Task: estimate the rev-vdW-DF2 result for the reaction Al(hfac)(CH3)2* → Al(hfac)(CH3)* + CH3* on Cu(111) (hfac: hexafluoroacetylacetonate) (remark: this method missed its lab check).
Answer: activation barrier from the adsorbed reactant 0.58 eV and energy of the transition state relative to the gas-phase reactant -0.01 eV